First-principles data

InSbTe3, sheet by PBE+D3 (remark: doubtful) -> ionization potential (IP) 4.87 eV
ordered GaSe0.5S0.5, two-dimensional structure, strained -1% along both in-plane axes by r²SCAN (remark: doubtful) -> ionization potential (IP) 6.29 eV
HfTe2I2, two-dimensional structure by r2SCAN+D3(BJ) -> ionization potential (IP) 5.50 eV
Hf3TiSSe7, sheet, +1% biaxial strain in its plane by LAK -> ionization potential (IP) 5.87 eV
ordered AlSe0.5S0.5, two-dimensional structure, at the lattice parameters of Ga2SeS by GGA-PBEsol (remark: doubtful) -> ionization potential (IP) 6.05 eV
germanium monosulfide, two-dimensional structure by GGA-PBE (remark: doubtful: it relaxed to a cell whose proportions differ from the given one's by over 8%) -> ionization potential (IP) 5.21 eV
tungsten ditelluride, two-dimensional structure by r²SCAN -> ionization potential (IP) 4.87 eV
SnPtSe4, two-dimensional structure, +2.4% in-plane uniaxial strain perpendicular to the shortest lattice vector, other dimensions fixed by r²SCAN -> ionization potential (IP) 5.84 eV
Ti2N2ClBr, two-dimensional structure by GGA-PBE (remark: doubtful) -> ionization potential (IP) 6.63 eV
TaReS4, sheet by RPBE -> ionization potential (IP) 5.48 eV
BiSbSe3, sheet, +2% uniaxial strain along a shortest lattice vector by GGA-PBEsol -> ionization potential (IP) 5.64 eV
HfSnSeS3, sheet by revPBE -> ionization potential (IP) 6.36 eV